With r2SCAN+rVV10, we obtain for P21/m Nb2Se3(10-1) on Fm-3m Ir(111) a work of separation W_sep of 1.67 J m-2, a minimum interfacial distance of 2.44 Å and a CPD of -0.788 eV.
With r2SCAN+rVV10, we obtain for tetragonal TiGa₃(101) on an orthorhombic Cu₂SnTe₃(121) substrate a work of separation W_sep of 1.77 J m-2, a minimum interfacial distance of 2.54 Å and a CPD of -0.440 eV.
With r2SCAN+rVV10, we obtain for cubic ScN(100) on a TiO₂(100) (P4₂/mnm) substrate a work of separation W_sep of 0.558 J m-2, a minimum interfacial distance of 2.34 Å and an interface dipole potential step ΔV of -1.22 eV.
Calculations on bcc W(110) on a rhombohedral CaCN₂(011̄2) substrate with r2SCAN+rVV10 (remark: this method failed a lab check: work of separation) yield a work of separation W_sep of 1.17 J m-2.